First-principles data

Q: What does r2SCAN, averaged at 300 K give for trigonal MgMn2Bi2 (space group P-3m1)?
A: The average effective mass of holes is 0.48 m₀.